4H-Cu [P6_3/mmc, No. 194], (0001) face, 10.4 Å thick by PET-OMAD-S (machine-learned potential) -> γ_surf 1.63 J/m2; vs expt.: Cu (Fm-3m): mean surface energy = 1.75 J/m² (in ultra high vacuum or helium)
orthorhombic CdHgZnTe3 [Imm2, No. 44], (1 0 0) face, 4.5 Å thick by DFT-PBEsol -> γ_surf 0.21 J/m2
wurtzite HgTe, (11-20) face, 11.5 Å thick by DFT-PBE (remark: doubtful: it includes the strain energy of another functional's geometry) -> γ_surf 0.07 J/m2
rhombohedral ordered Al0.5Ga0.5N [R-3m, No. 166], (10-10) face, 3.4 Å thick by DFT-PBEsol (remark: doubtful: it includes the strain energy of another functional's geometry) -> γ_surf 2.26 J/m2
orthorhombic NiSi [Pnma, No. 62], (0 0 1) face, 13.8 Å thick by DFT-PBE (remark: doubtful: it includes the strain energy of another functional's geometry) -> γ_surf 1.95 J/m2
MgCuSn [F-43m], (110) surface, 11.0 Å film by DFT (LDA) (remark: doubtful: it includes the strain energy of another functional's geometry) -> γ_surf 1.02 J/m2
rutile TiO2 [P42/mnm], (100) surface, 9.2 Å film by DFT-r2SCAN -> γ_surf 0.96 J/m2; vs expt.: TiO2 (rutile, P42/mnm): mean surface energy = 2.2 J/m² (surface enthalpy)
monoclinic AgAlSeTe [Cc, No. 9], (0 1 0) face, 13.2 Å thick by PET-OMat-S (machine-learned potential) -> γ_surf 0.24 J/m2